Computed values

Compound; Case; Functional; Remark; Result
am-SiO₂ with a surface OH concentration of 4.1 per nm²; "Si atom (in a molecule with no bond to the surface; bonded to O and 3 C) of intact adsorbed SiMe3(OMe), at a coverage of 0.69/nm²"; r²SCAN ΔSCF on r²SCAN+rVV10 geometries; "not checked against measurements; one small patch, and a learned potential made the glass; the surface is metastable, as it has a lower form"; "core-level Si 2p3/2 binding-energy shift (relative to Si bonded to O and 3 C in gaseous SiMe3(OMe)) -0.20 eV; initial-state part of the Si 2p3/2 shift (relative to Si bonded to O and 3 C in gaseous SiMe3(OMe)) 0.50 eV; final-state (screening) part of the Si 2p3/2 shift (relative to Si bonded to O and 3 C in gaseous SiMe3(OMe)) -0.70 eV"
Cu(111) (clean surface); Si atom (bonded to 3 H and Cl, and to 2 Cu of the surface) of intact adsorbed SiH3Cl, at a coverage of 1.14/nm²; RPBE ΔSCF on r²SCAN+rVV10 geometries; "not checked against measurements; at best metastable, as a reacted form is lower"; core-level Si 2p3/2 binding-energy shift (relative to Si bonded to 3 H and Cl in gaseous SiH3Cl, after adding the adsorbate-free surface's work function) -2.58 eV
bare NiSi(010), in the setting Pnma, whose b is the shortest axis; Si atom (bonded to 3 H and N, and to 2 Ni of the surface) of intact adsorbed trisilylamine, coverage 0.89 per nm²; PBEsol ΔSCF on r²SCAN+rVV10 geometries; "not checked against measurements; the thin slab distorts; the surface is metastable, as it has a lower form; partly dissociated, with a bond stretched by over 18%; at best metastable, as a reacted form is lower"; core-level Si 2p3/2 binding-energy shift (relative to Si bonded to 3 H and N in gaseous SiH3(NSi2H6), after adding the adsorbate-free surface's work function) -1.30 eV
bare C54-TiSi2(001); Si atom (bonded to 3 Cl and Si) of intact adsorbed Si2Cl6, coverage 0.64 per nm²; r²SCAN ΔSCF on r²SCAN+rVV10 geometries; "not checked against measurements; the thin slab distorts; the surface is metastable, as it has a lower form; partly dissociated, with a bond stretched by over 18%; at best metastable, as a reacted form is lower; a bond of the surface opens"; "core-level Si 2p3/2 binding-energy shift (relative to Si bonded to 3 Cl and Si in gaseous Si2Cl6, after adding the adsorbate-free surface's work function) -3.15 eV; initial-state part of the Si 2p3/2 shift (relative to Si bonded to 3 Cl and Si in gaseous Si2Cl6, after adding the adsorbate-free surface's work function) -0.53 eV; final-state (screening) part of the Si 2p3/2 shift (relative to Si bonded to 3 Cl and Si in gaseous Si2Cl6, after adding the adsorbate-free surface's work function) -2.62 eV"
Ru(0001) (clean surface); "Si atom (in C8H20N2Si; bonded to 2 N, and to 2 Ru of the surface) of reacted SiH2(NHtBu)2 (split into C8H21N2Si (on Ru) and H (on Ru)), at a coverage of 0.63/nm²"; r²SCAN ΔSCF on r²SCAN+rVV10 geometries; "not checked against measurements; other products may be lower"; "core-level Si 2p3/2 binding-energy shift (relative to Si bonded to 2 H and 2 N in gaseous SiH2(NHtBu)2, after adding the adsorbate-free surface's work function) -1.05 eV; initial-state part of the Si 2p3/2 shift (relative to Si bonded to 2 H and 2 N in gaseous SiH2(NHtBu)2, after adding the adsorbate-free surface's work function) 1.94 eV; final-state (screening) part of the Si 2p3/2 shift (relative to Si bonded to 2 H and 2 N in gaseous SiH2(NHtBu)2, after adding the adsorbate-free surface's work function) -2.99 eV"
hydroxyl-covered monoclinic HfO₂(1̄11) with OH densities of 2.3 nm⁻² (terminal) and 2.3 nm⁻² (bridging); Si atom (bonded to 2 H and Si, and to O of the surface) of intact adsorbed Si2H6, at a coverage of 0.76/nm²; PBEsol ΔSCF on r²SCAN+rVV10 geometries; not checked against measurements; core-level Si 2p3/2 binding-energy shift (relative to Si bonded to 3 H and Si in gaseous Si2H6) -0.95 eV
clean Si(100)-p(2×2) with buckled dimers; "Si atom (in H8NSi3; bonded to 3 H and N; Si-N 1.75 Å) of reacted trisilylamine (split into H8NSi3 (on Si) and H (on Si)), at a coverage of 0.85/nm²"; PBEsol ΔSCF on r²SCAN+rVV10 geometries; "not checked against measurements; other products may be lower"; core-level Si 2p3/2 binding-energy shift (relative to Si bonded to 3 H and N in gaseous SiH3(NSi2H6)) -0.59 eV
AlN(0001) with its top Al layer fully capped by NH₂ and NH₃ in a 3:1 ratio; "Si atom (in Cl5Si2; bonded to 2 Cl and Si, and to N of the surface) of reacted Si2Cl6 (split into Cl5H2NSi2 (with NH2 from the slab, with no bond to the surface) and Cl (on Al)), at a coverage of 1.00/nm²"; HSE06 ΔSCF on r²SCAN+rVV10 geometries; "not checked against measurements; the slab has an unscreened polarization field; other products may be lower"; core-level Si 2p3/2 binding-energy shift (relative to Si bonded to 3 Cl and Si in gaseous Si2Cl6) -2.43 eV
bare Rh(111); Si atom (bonded to 4 Cl) of intact adsorbed SiCl4, coverage 1.01 per nm²; r²SCAN ΔSCF on r²SCAN+rVV10 geometries; "not checked against measurements; at best metastable, as a reacted form is lower"; "core-level Si 2p3/2 binding-energy shift (relative to Si bonded to 4 Cl in gaseous SiCl4, after adding the adsorbate-free surface's work function) -1.58 eV; initial-state part of the Si 2p3/2 shift (relative to Si bonded to 4 Cl in gaseous SiCl4, after adding the adsorbate-free surface's work function) 1.11 eV; final-state (screening) part of the Si 2p3/2 shift (relative to Si bonded to 4 Cl in gaseous SiCl4, after adding the adsorbate-free surface's work function) -2.69 eV"
bare TiN(100); Si atom (bonded to O and 3 C) of intact adsorbed SiMe3(OEt), coverage 0.86 per nm²; r²SCAN ΔSCF on r²SCAN+rVV10 geometries; "not checked against measurements; the hole is probably overscreened in this small cell"; "core-level Si 2p3/2 binding-energy shift (relative to Si bonded to O and 3 C in gaseous SiMe3(OEt), after adding the adsorbate-free surface's work function) -0.61 eV; final-state (screening) part of the Si 2p3/2 shift (relative to Si bonded to O and 3 C in gaseous SiMe3(OEt), after adding the adsorbate-free surface's work function) -1.64 eV"
Ir(111) surface with a 1/4 ML (2×2) oxygen overlayer in fcc hollow sites; "Si atom (in C3H9Si; bonded to 3 C, and to O of the surface) of reacted SiMe3Cl (split into C3H9Si (on O) and Cl (on Ir)), at a coverage of 0.98/nm²"; RPBE ΔSCF on r²SCAN+rVV10 geometries; "not checked against measurements; other products may be lower"; core-level Si 2p3/2 binding-energy shift (relative to Si bonded to 3 C and Cl in gaseous SiMe3Cl, after adding the adsorbate-free surface's work function) -1.13 eV
β-Si₃N₄(0001) surface with 6.0 NH₂ and 6.0 NH groups per nm²; "Si atom (in H2ISi; bonded to 2 H and I, and to N of the surface) of the adsorbed product of the step N-H* + SiH2I2 → N-SiH2I* + HI, at a coverage of 0.67/nm²"; HSE06 ΔSCF on r²SCAN+rVV10 geometries; "not checked against measurements; the product may have lower forms"; core-level Si 2p3/2 binding-energy shift (relative to Si bonded to 2 H and 2 I in gaseous SiH2I2) -2.35 eV
hydroxylated α-Al2O3(0001), with 15.3 bridging OH per nm²; Si atom (bonded to 2 H, and to O of the surface) of intact adsorbed SiH2, coverage 0.73 per nm²; PBEsol ΔSCF on r²SCAN+rVV10 geometries; not checked against measurements; core-level Si 2p3/2 binding-energy shift (relative to Si bonded to 2 H in gaseous SiH2) -4.20 eV
bare cubic TaN(100), distorted; "Si atom (in SiH2; bonded to 2 H, and to N and 2 Ta of the surface) of reacted trisilylamine (split into SiH2 (on N and Ta), 3 × H (on Ta) and H4NSi2 (on N and Ta)), coverage 0.65 per nm²"; RPBE ΔSCF on r²SCAN+rVV10 geometries; "not checked against measurements; the thin slab distorts; the surface is metastable, as it has a lower form; the slab is probably too thin, so it may be 0.4 eV off; other products may be lower"; core-level Si 2p3/2 binding-energy shift (relative to Si bonded to 3 H and N in gaseous SiH3(NSi2H6), after adding the adsorbate-free surface's work function) -3.58 eV
pristine RuAl (110) facet; Si atom (bonded to 2 H, and to 2 Ru and 2 Al of the surface) of intact adsorbed SiH3, at a coverage of 1.00/nm²; r²SCAN ΔSCF on r²SCAN+rVV10 geometries; "not checked against measurements; partly dissociated, with a bond stretched by over 18%; at best metastable, as a reacted form is lower"; "core-level Si 2p3/2 binding-energy shift (relative to Si bonded to 4 H in gaseous SiH4, after adding the adsorbate-free surface's work function) -2.93 eV; initial-state part of the Si 2p3/2 shift (relative to Si bonded to 4 H in gaseous SiH4, after adding the adsorbate-free surface's work function) 0.64 eV; final-state (screening) part of the Si 2p3/2 shift (relative to Si bonded to 4 H in gaseous SiH4, after adding the adsorbate-free surface's work function) -3.57 eV"
bare a-InGaZnO₄ surface; Si atom (bonded to 3 H and N, and to O of the surface) of intact adsorbed trisilylamine, at a coverage of 0.86/nm²; r²SCAN ΔSCF on r²SCAN+rVV10 geometries; "not checked against measurements; one small patch, and a learned potential made the glass; at best metastable, as a reacted form is lower"; "core-level Si 2p3/2 binding-energy shift (relative to Si bonded to 3 H and N in gaseous SiH3(NSi2H6)) -0.36 eV; initial-state part of the Si 2p3/2 shift (relative to Si bonded to 3 H and N in gaseous SiH3(NSi2H6)) 1.22 eV; final-state (screening) part of the Si 2p3/2 shift (relative to Si bonded to 3 H and N in gaseous SiH3(NSi2H6)) -1.58 eV"